First-principles data

SrMgAu2Zn2(11-20) slab [P-3m1], slab thickness = 6.7 Å | rMS-RPBEl | D(E) averaged from about 0.2 eV below to about 0.2 eV above EF 0.550 states/eV per atom
Ti8AlSb2(001) slab [C2/m], slab thickness = 12.7 Å | HISS | D(E) averaged from about 0.2 eV below to about 0.2 eV above EF 0.584 states/eV per atom
DyNiIn2(010) slab [Cmcm], slab thickness = 10.2 Å | DFT (PBEsol) | D(E) averaged from about 0.2 eV below to about 0.2 eV above EF 2.189 states/eV per atom | DOS spin polarization near EF -75.90 % | highest spin moment of any atom 4.658 μB
Ag5Al3(11-20) slab [R3m], slab thickness = 7.3 Å | r2SCAN+D3(BJ)-ATM | D(E) averaged from about 0.2 eV below to about 0.2 eV above EF 0.296 states/eV per atom
ScPd2AgGa2(11-20) slab [P-3m1], slab thickness = 8.8 Å | HISS | D(E) averaged from about 0.2 eV below to about 0.2 eV above EF 0.335 states/eV per atom
Ga3Bi [P6_3/mmc] | WC (remark: doubtful) | D(E) averaged from about 0.2 eV below to about 0.2 eV above EF 0.396 states/eV per atom
ScIr2Ga4(0001) slab [R-3m], slab thickness = 13.8 Å | vdW-DF-cx | D(E) averaged from about 0.2 eV below to about 0.2 eV above EF 0.529 states/eV per atom
In3Ga2Te5 [I4/mmm] | DFT-LDA | D(E) averaged from about 0.2 eV below to about 0.2 eV above EF 0.434 states/eV per atom
Ir3Zn7(100) slab [C2/m], slab thickness = 20.0 Å | BEEF-vdW | D(E) averaged from about 0.2 eV below to about 0.2 eV above EF 0.332 states/eV per atom
SrCaAg [C2/m] | PBEsol+D3(BJ) | D(E) averaged from about 0.2 eV below to about 0.2 eV above EF 0.725 states/eV per atom
Mg6AuGa, (100) film, about 7 Å thick ({110} on the underlying tetragonal axes), with Cd for the outermost Mg | DFT (PBEsol) | D(E) averaged from about 0.2 eV below to about 0.2 eV above EF 0.342 states/eV per atom
La2Pd6Al(10-10) slab [P-3m1], slab thickness = 14.9 Å | HSE12s | D(E) averaged from about 0.2 eV below to about 0.2 eV above EF 0.328 states/eV per atom
lanthanum monogermanide (LaGe) [Cmcm] | DFT (PBEsol) | D(E) averaged from about 0.2 eV below to about 0.2 eV above EF 0.675 states/eV per atom
RbK2PtO4(100) slab [I-4m2], slab thickness = 12.7 Å | r2SCAN meta-GGA | D(E) averaged from about 0.2 eV below to about 0.2 eV above EF 1.460 states/eV per atom
PdAu2Sn4(010) slab [C2/m], slab thickness = 6.3 Å | HSE06 hybrid DFT | D(E) averaged from about 0.2 eV below to about 0.2 eV above EF 0.339 states/eV per atom
CaScTaIr2(100) slab [I-4m2], slab thickness = 8.7 Å | HSE06 hybrid DFT | D(E) averaged from about 0.2 eV below to about 0.2 eV above EF 0.668 states/eV per atom
NiAuSn3 [P21/c], (110) surface, 9.2 Å film | HISS | D(E) averaged from about 0.2 eV below to about 0.2 eV above EF 0.259 states/eV per atom
CaLaNiCu [Amm2], (010) surface, 7.9 Å film | HSEsol | D(E) averaged from about 0.2 eV below to about 0.2 eV above EF 0.719 states/eV per atom
Nb3Mo2Ru, (010) film, about 14 Å thick ({110} on the underlying cubic axes), with Ag for the outermost Ru | r2SCAN meta-GGA | D(E) averaged from about 0.2 eV below to about 0.2 eV above EF 0.628 states/eV per atom
V2WCr3(100) slab [Cmmm], slab thickness = 8.3 Å | rMS-RPBEl | D(E) averaged from about 0.2 eV below to about 0.2 eV above EF 0.923 states/eV per atom
MgSc2Pt2(100) slab [P4/mbm], slab thickness = 3.7 Å | DFT (PBEsol) | D(E) averaged from about 0.2 eV below to about 0.2 eV above EF 0.934 states/eV per atom
PdAu4Ag4 [I4/mmm] | DFT (PBEsol) | D(E) averaged from about 0.2 eV below to about 0.2 eV above EF 0.253 states/eV per atom | arithmetic mean of the Voigt and Reuss shear moduli 42.32 GPa | Hill Young's modulus EH 116.2 GPa | elastic constant C11 211.1 GPa | elastic constant C12 103.0 GPa | elastic constant C13 138.5 GPa
YTi2Rh2 [I4/mmm] | TM | D(E) averaged from about 0.2 eV below to about 0.2 eV above EF 1.016 states/eV per atom
Ru4FeIr4(101) slab [I4/mmm], slab thickness = 10.2 Å | DFT (PBEsol) | D(E) averaged from about 0.2 eV below to about 0.2 eV above EF 1.238 states/eV per atom | DOS spin polarization near EF 0.86 % | highest spin moment of any atom 2.475 μB
ZrNiCuSi2 [I-4m2] | HISS+SOC | D(E) averaged from about 0.2 eV below to about 0.2 eV above EF 0.188 states/eV per atom
Hf2Au3 [P4/nmm] | r2SCAN+D3(BJ) | D(E) averaged from about 0.2 eV below to about 0.2 eV above EF 0.300 states/eV per atom
MnAl3(100) slab [P4_2/mnm], slab thickness = 12.4 Å | r2SCAN+rVV10 | D(E) averaged from about 0.2 eV below to about 0.2 eV above EF 0.308 states/eV per atom | DOS spin polarization near EF 34.42 % | highest spin moment of any atom 4.048 μB
AgCu4Al3 [P3m1] | vdW-DF2 | D(E) averaged from about 0.2 eV below to about 0.2 eV above EF 0.280 states/eV per atom
Ba3Ni2O6 [I4/mmm], (101) surface, 7.6 Å film | BEEF-vdW | D(E) averaged from about 0.2 eV below to about 0.2 eV above EF 0.510 states/eV per atom | DOS spin polarization near EF -30.03 % | highest spin moment of any atom 1.561 μB
Mg3Zn2Sn [P4/mmm] | r2SCAN meta-GGA | D(E) averaged from about 0.2 eV below to about 0.2 eV above EF 0.351 states/eV per atom
TaNb2As(100) slab [I-4], slab thickness = 10.3 Å | DFT (PBEsol) | D(E) averaged from about 0.2 eV below to about 0.2 eV above EF 0.817 states/eV per atom
Sc5GeS4, (110) film, film thickness ~12 Å, {210}-oriented with respect to the parent cubic axes | r2SCAN meta-GGA | D(E) averaged from about 0.2 eV below to about 0.2 eV above EF 0.467 states/eV per atom